DFT results

At the LDA level, a 2D sheet of ordered In0.75Ga0.25Se0.75S0.25 shows a mean electron effective mass of 0.18 electron masses.
At the GGA-PBEsol level, Li2TaAsO6 (R-3) shows a mean electron effective mass of 0.68 electron masses.
At the RPBE level, Al5InN6 (P3m1, no. 156) (shear strain of +5.4% between the [0001] and [11-20] directions) shows a mean electron effective mass of 0.40 electron masses.
At the LDA level, ordered AlP0.25As0.5Sb0.25 (Pmm2, no. 25) shows a mean electron effective mass of 0.26 electron masses.
At the RPBE level, ordered Ge0.2Si0.8 (R3m, no. 160) (under biaxial strain of +2% in the (10-10) plane) shows a mean electron effective mass of 0.27 electron masses.
At the optB88-vdW level, B2NP (R3m, no. 160) shows a mean electron effective mass of 0.42 electron masses.
At the r²SCAN level, thenardite (Na2O4S) ((001) biaxial strain, ε∥ = +4.5%, ε⊥ = 0) shows a mean electron effective mass of 0.53 electron masses.
At the GGA-PBEsol level, AlB3N2P2 (R3m, no. 160) (under 6 GPa pressure) shows a mean electron effective mass of 0.39 electron masses.